First-principles data

compound & symmetry & system & functional & remark & result \\
\hline
rhombohedral Li2IrReO6 & R3 & biaxially strained by +2% in the (0001) plane & SevenNet-0 (machine-learned potential) & - & total energy per atom referenced to zero strain 4.315 meV atom⁻¹; average in-plane stress (tensile positive) 3.332 GPa \\
tetragonal Ba2TiSnO6 & P4/mmm & biaxially strained by -3% in the (001) plane & GGA-PBE & doubtful & total energy per atom referenced to zero strain 25.84 meV atom⁻¹ \\
tetragonal MnFeAs & P4/nmm & uniaxial [110] strain of +1.5% & PET-OMat-S (machine-learned potential) & - & total energy per atom referenced to zero strain 1.509 meV atom⁻¹; axial stress under uniaxial loading (tensile positive) 2.293 GPa \\
monoclinic Cu3In2AlO6 & C2/m & uniaxial [100] strain of +1% & CHGNet 0.3.0 (machine-learned potential) & - & total energy per atom referenced to zero strain 0.699 meV atom⁻¹; axial stress under uniaxial loading (tensile positive) 1.747 GPa \\
monoclinic ScInAl2N4 & P2/m & biaxially strained by -1% in the (001) plane & PET-OMat-S (machine-learned potential) & - & total energy per atom referenced to zero strain 3.236 meV atom⁻¹; average in-plane stress (tensile positive) -5.173 GPa \\
monoclinic Mg5Se2Te3 & C2/m & under +2.25% shear between [100] and [010] & GGA-PBE & - & total energy per atom referenced to zero strain 1.268 meV atom⁻¹; shear stress σ_s 0.741 GPa \\
rhombohedral SnGe & R-3m & biaxially strained by -1.5% in the (0001) plane & GGA-PBEsol & - & total energy per atom referenced to zero strain 4.763 meV atom⁻¹; average in-plane stress (tensile positive) -1.691 GPa \\
tetragonal RuNiAl2 & P4/mmm & biaxially strained by -1.5% in the (001) plane & PET-OMat-S (machine-learned potential) & - & total energy per atom referenced to zero strain 5.424 meV atom⁻¹; average in-plane stress (tensile positive) -4.521 GPa \\
γ-GaSe & R3m & biaxially strained by -0.8% in the (0001) plane & SevenNet-0+D3(BJ) (machine-learned potential) & - & total energy per atom referenced to zero strain 0.968 meV atom⁻¹; average in-plane stress (tensile positive) -0.789 GPa \\
cubic HgCr2S4 & Fd-3m & uniaxial [001] strain of +0.5% & CHGNet 0.3.0 (machine-learned potential) & - & total energy per atom referenced to zero strain 0.056 meV atom⁻¹; axial stress under uniaxial loading (tensile positive) 0.238 GPa \\
FeB-type TiSi & Pnma & +3% biaxial strain in the (100) plane, other dimensions held & MACE-MPA-0 (machine-learned potential) & - & total energy per atom referenced to zero strain 26.07 meV atom⁻¹; average in-plane stress (tensile positive) 8.949 GPa \\
Mn2Ta2O7 & Fd-3m & +1.6% biaxial strain in the (001) plane, other dimensions held & SevenNet-l3i5 (machine-learned potential) & not the ground state & total energy per atom referenced to zero strain 7.362 meV atom⁻¹; average in-plane stress (tensile positive) 5.621 GPa \\